First-principles data

Cr1 Pt6 Re1 in P4/mmm | PET-OMat-S (machine-learned potential) | elastic stiffness constant C44 108.7 GPa | Poisson's ratio from the Hill-averaged bulk and shear moduli 0.314 | polycrystalline longitudinal elastic wave velocity vl 4.112 km s⁻¹ | aggregate shear-wave velocity VS 2.140 km s⁻¹ | θD^el 287.2 K
Bi2 Nb3 V1 Zr3 in P-62m | PET-OMat-S (machine-learned potential) | elastic stiffness constant C44 54.58 GPa | Poisson's ratio from the Hill-averaged bulk and shear moduli 0.328 | polycrystalline longitudinal elastic wave velocity vl 4.263 km s⁻¹ | aggregate shear-wave velocity VS 2.157 km s⁻¹ | θD^el 260.2 K
Cr1 Mo1 N4 V2 in P3m1, P3m1 order with 4% unlike pairs | SevenNet-l3i5 (machine-learned potential) | elastic stiffness constant C44 97.48 GPa | ω_max(Γ) of the simulation cell 743.8 cm⁻¹ | energy relative to the P3m1 ordering with 9% unlike pairs -20.79 meV atom⁻¹ | Poisson's ratio from the Hill-averaged bulk and shear moduli 0.310 | polycrystalline longitudinal elastic wave velocity vl 8.162 km s⁻¹ | aggregate shear-wave velocity VS 4.286 km s⁻¹
As1 In1 Te1 Zn1 in R3m | PET-OMAD-S (machine-learned potential) | elastic stiffness constant C44 19.24 GPa | Poisson's ratio from the Hill-averaged bulk and shear moduli 0.297 | polycrystalline longitudinal elastic wave velocity vl 3.795 km s⁻¹ | aggregate shear-wave velocity VS 2.041 km s⁻¹ | θD^el 222.9 K
KCdInCl6 in P312 | PET-MAD-S 1.6+D3(BJ) (machine-learned potential) | elastic stiffness constant C44 9.88 GPa | Poisson's ratio from the Hill-averaged bulk and shear moduli 0.319 | polycrystalline longitudinal elastic wave velocity vl 3.168 km s⁻¹ | aggregate shear-wave velocity VS 1.632 km s⁻¹ | θD^el 178.1 K
Hg2 Mg4 S5 Se1 in P3m1 | PET-OMat-S (machine-learned potential) | elastic stiffness constant C44 15.86 GPa | Poisson's ratio from the Hill-averaged bulk and shear moduli 0.351 | polycrystalline longitudinal elastic wave velocity vl 4.229 km s⁻¹ | aggregate shear-wave velocity VS 2.025 km s⁻¹ | θD^el 232.1 K
Cr3 Ir1 in Pm-3m | PBEsol | elastic stiffness constant C44 162.1 GPa | Poisson's ratio from the Hill-averaged bulk and shear moduli 0.326 | polycrystalline longitudinal elastic wave velocity vl 6.203 km s⁻¹ | aggregate shear-wave velocity VS 3.149 km s⁻¹ | θD^el 457.9 K; vs lab value: Cr3 Ir1 (A15, Pm-3n): Debye temperature = 449 K
Br6 Mn1 Ti1 in R-3 | PBEsol | elastic stiffness constant C44 23.08 GPa | maximum local spin moment 4.243 μ_B | Poisson's ratio from the Hill-averaged bulk and shear moduli 0.202 | polycrystalline longitudinal elastic wave velocity vl 3.368 km s⁻¹ | aggregate shear-wave velocity VS 2.058 km s⁻¹ | θD^el 229.2 K
MoIrCo3Ni3 in P-4m2 | r2SCAN (remark: doubtful) | elastic stiffness constant C44 142.9 GPa | Poisson's ratio from the Hill-averaged bulk and shear moduli 0.323 | polycrystalline longitudinal elastic wave velocity vl 5.509 km s⁻¹ | aggregate shear-wave velocity VS 2.818 km s⁻¹ | θD^el 413.5 K
Ga1 Hf4 Mg1 N2 in P-6m2 | PET-OMat-S (machine-learned potential) | elastic stiffness constant C44 59.23 GPa | Poisson's ratio from the Hill-averaged bulk and shear moduli 0.260 | polycrystalline longitudinal elastic wave velocity vl 4.556 km s⁻¹ | aggregate shear-wave velocity VS 2.596 km s⁻¹ | θD^el 337.7 K
Cu1 In4 Ni2 in R-3m, on the lattice of Ni2CuSn4 | MACE-MPA-0 (machine-learned potential) | elastic stiffness constant C44 33.14 GPa | Poisson's ratio from the Hill-averaged bulk and shear moduli 0.350 | polycrystalline longitudinal elastic wave velocity vl 3.640 km s⁻¹ | aggregate shear-wave velocity VS 1.751 km s⁻¹ | θD^el 218.2 K
Bi3 La2 Pd1 Rh4 in P-4m2 | MACE-MPA-0 (machine-learned potential) | elastic stiffness constant C44 21.29 GPa | Poisson's ratio from the Hill-averaged bulk and shear moduli 0.397 | polycrystalline longitudinal elastic wave velocity vl 3.316 km s⁻¹ | aggregate shear-wave velocity VS 1.371 km s⁻¹ | θD^el 163.7 K
Ag2 Ba1 Sb2 Sr1 in P-3m1 | PET-MAD-S 1.6 (machine-learned potential) | elastic stiffness constant C44 23.69 GPa | Poisson's ratio from the Hill-averaged bulk and shear moduli 0.236 | polycrystalline longitudinal elastic wave velocity vl 3.501 km s⁻¹ | aggregate shear-wave velocity VS 2.057 km s⁻¹ | θD^el 218.2 K
Cr1 Ge1 Zr1 in I4/mmm | MACE-MPA-0 (machine-learned potential) (remark: not the ground state) | elastic stiffness constant C44 68.01 GPa | Poisson's ratio from the Hill-averaged bulk and shear moduli 0.265
VCuIn2 in P4/mmm | PET-OMat-S (machine-learned potential) | elastic stiffness constant C44 56.94 GPa | Poisson's ratio from the Hill-averaged bulk and shear moduli 0.296 | polycrystalline longitudinal elastic wave velocity vl 4.342 km s⁻¹ | aggregate shear-wave velocity VS 2.337 km s⁻¹ | θD^el 300.1 K
Al5 Co4 Mo1 in P4/mmm | HSE06 | elastic stiffness constant C44 153.2 GPa | Poisson's ratio from the Hill-averaged bulk and shear moduli 0.241 | polycrystalline longitudinal elastic wave velocity vl 7.512 km s⁻¹ | aggregate shear-wave velocity VS 4.391 km s⁻¹ | θD^el 635.8 K
C3 Sc2 Ti1 in P-3m1 | MACE-MPA-0 (machine-learned potential) | elastic stiffness constant C44 99.94 GPa | Poisson's ratio from the Hill-averaged bulk and shear moduli 0.258 | polycrystalline longitudinal elastic wave velocity vl 8.344 km s⁻¹ | aggregate shear-wave velocity VS 4.762 km s⁻¹ | θD^el 690.3 K
Cl6 Ir1 K1 Li1 in P312 | MACE-MPA-0 (machine-learned potential) | elastic stiffness constant C44 5.67 GPa | Poisson's ratio from the Hill-averaged bulk and shear moduli 0.302 | polycrystalline longitudinal elastic wave velocity vl 2.691 km s⁻¹ | aggregate shear-wave velocity VS 1.432 km s⁻¹ | θD^el 155.8 K
Al1 Hf2 N1 in R-3m | MACE-MPA-0 (machine-learned potential) | elastic stiffness constant C44 73.34 GPa | Poisson's ratio from the Hill-averaged bulk and shear moduli 0.306 | polycrystalline longitudinal elastic wave velocity vl 4.981 km s⁻¹ | aggregate shear-wave velocity VS 2.633 km s⁻¹ | θD^el 349.9 K
I1 Lu3 O4 in P4/mmm, on the lattice of Lu3O4At | PET-MAD-S 1.6 (machine-learned potential) | elastic stiffness constant C44 7.73 GPa | Poisson's ratio from the Hill-averaged bulk and shear moduli 0.276
Au1 Rh2 Y3 in P4/mmm | PET-OMat-S (machine-learned potential) | elastic stiffness constant C44 35.48 GPa | Poisson's ratio from the Hill-averaged bulk and shear moduli 0.334 | polycrystalline longitudinal elastic wave velocity vl 4.102 km s⁻¹ | aggregate shear-wave velocity VS 2.049 km s⁻¹ | θD^el 247.2 K
Cu1 Mo1 Nb2 in P4/mmm | PET-OMat-S (machine-learned potential) | elastic stiffness constant C44 55.78 GPa | Poisson's ratio from the Hill-averaged bulk and shear moduli 0.342 | polycrystalline longitudinal elastic wave velocity vl 5.473 km s⁻¹ | aggregate shear-wave velocity VS 2.684 km s⁻¹ | θD^el 355.0 K
Al4 As1 N1 P2 in P3m1 | GFN1-xTB (tight binding) | elastic stiffness constant C44 24.20 GPa | Poisson's ratio from the Hill-averaged bulk and shear moduli 0.315 | empirically predicted hardness HV 4.531 GPa | polycrystalline longitudinal elastic wave velocity vl 6.312 km s⁻¹ | aggregate shear-wave velocity VS 3.279 km s⁻¹ | θD^el 407.7 K
Ag2 Pt5 V1 in I4/mmm | PET-OMat-S (machine-learned potential) | elastic stiffness constant C44 67.59 GPa | Poisson's ratio from the Hill-averaged bulk and shear moduli 0.349 | polycrystalline longitudinal elastic wave velocity vl 3.993 km s⁻¹ | aggregate shear-wave velocity VS 1.923 km s⁻¹ | θD^el 256.7 K